Calculated properties

Compound & Symmetry & Method & Result \\
\hline
orthorhombic Al$_{4}$CaLaNi$_{2}$ & Amm2, No. 38 & DFT (r2SCAN) & resistivity times mean free path along worst axis 19.9 ×10⁻¹⁶ Ω m² \\
monoclinic C$_{10}$H$_{14}$CrN$_{2}$NaO$_{8}$ & C2/c, No. 15 & r2SCAN+rVV10 & elastic constant (C46) 1.6 GPa \\
orthorhombic HfV$_{14}$W & Cmmm, No. 65 & DFT (r2SCAN) & states at Fermi level with spin-orbit coupling 1.25 per eV per atom; cohesive energy with spin-orbit coupling 4.87 eV/atom \\
monoclinic F$_{7}$PtSc & P2$_{1}$/c, No. 14 & r2SCAN shifted to the HSE06 gap & onset of direct absorption at 1 per μm 4.59 eV; calculated onset above band gap 0.18 eV; onset of direct absorption at 10 per μm 4.91 eV; direct absorption at 589 nm 0.00 per μm; efficiency of an ideal solar cell 0.5 μm thick by direct absorption 0.0 % \\
triclinic Ag$_{2}$PSe$_{5}$ & P1, No. 1 & r2SCAN+rVV10 & colour CIELAB (L*) 64; colour CIELAB (a*) -4; colour CIELAB (b*) -4; colour CIELAB (C*) 5 \\
Pd2AgTl & P4/mmm & DFT (r2SCAN) & colour CIELAB (L*) 83; colour CIELAB (a*) -2; colour CIELAB (b*) 6; colour CIELAB (C*) 7 \\
Zr & R-3m & DFT (r2SCAN) & resistivity times mean free path along worst axis 13.9 ×10⁻¹⁶ Ω m² \\
monoclinic Br$_{6}$K$_{2}$MnRb & P2$_{1}$/c, No. 14 & r2SCAN+U+rVV10 & other spins edge below the valence band top 0.24 eV; other spins edge above the conduction band bottom 2.93 eV \\
rhombohedral Fe$_{9}$Hf$_{2}$Y & R$\bar{3}$m, No. 166 & DFT (r2SCAN) & sizes of spin moments (with spin-orbit coupling, Y) 0.34 μB; sizes of spin moments (with spin-orbit coupling, Hf) 0.64 μB; net spin moment (with spin-orbit coupling) 18.28 μB per formula unit \\
triclinic Al$_{3}$Ca$_{8}$ & P$\bar{1}$, No. 2 & DFT (r2SCAN) & energy of formation -0.18 eV per atom \\
trigonal Cl$_{6}$CsHgPa & P$\bar{3}$1c, No. 163 & r2SCAN+rVV10 & electrons per atom (filled shells, Cs 5p) 6.0; band centre from the valence band top (filled shells, Cs 5p) -7.93 eV; electrons per atom (filled shells, Hg 5d) 10; band centre from the valence band top (filled shells, Hg 5d) -4.04 eV; electrons per atom (filled shells, Pa 6d) 2.5; electrons per atom (filled shells, Pa 5f) 1.6 \\
AgCd2GaSe2S2 & Cm & r2SCAN+rVV10 & electron density of states mass 0.15 m_e; effective density of conduction states at 300 K 1.5e+18 per cm³; distance to the next conduction band 1.56 eV; hole mass 0.56 m_e; hole density of states mass 1.0 m_e; effective density of valence states at 300 K 2.6e+19 per cm³ \\
hexagonal Ge$_{4}$Ni$_{6}$Sc & P$\bar{6}$m2, No. 187 & DFT (r2SCAN) & colour CIELAB (L*) 76; colour CIELAB (a*) 4; colour CIELAB (b*) 6; colour CIELAB (C*) 7 \\
La4CoBi2 & I4/mmm & r2SCAN+rVV10 & elastic constant (C11) 96.0 GPa; elastic constant (C12) 35.2 GPa; elastic constant (C13) 36.1 GPa; elastic constant (C33) 96.1 GPa; elastic constant (C44) 22.9 GPa; elastic constant (C66) 37.6 GPa \\
orthorhombic Cr$_{2}$O$_{6}$V & Pbcn, No. 60 & r2SCAN+U & site moments (V) 0.31 μB \\
double perovskite CuO$_{6}$OsSr$_{2}$ & - & r2SCAN+U & magnetisation 0.095 T; spin polarisation at Fermi level 100 % \\